wurtzite-stannite Cu2CdSiS4, sulfur-site bismuth (site 1 of 3), 1 in 16; PBEsol (remark: doubtful: the moment doesn't fit the electron count, so bands are partly filled on this k-mesh); net spin moment of the cell 0.805 μB; largest spin moment on one atom 0.136 μB
α-MoO3 [Pnma], Au substituting for Mo, 25% Au; r²SCAN+rVV10 (remark: doubtful: the moment doesn't fit the electron count, so bands are partly filled on this k-mesh); net spin moment of the cell 1.121 μB; largest spin moment on one atom 0.806 μB